{"formula": "AlAs2In5P4", "sg": "P3m1", "case": "under biaxial strain of +1% in the (11-20) plane", "xc": "r²SCAN", "average volume per atom [Å3/atom]": 26}
{"formula": "ZrTaSn2Te8", "sg": "P2/m", "xc": "LDA", "remark": "doubtful: it includes the strain energy of another functional's geometry", "enthalpy of formation [eV/atom]": -0.3}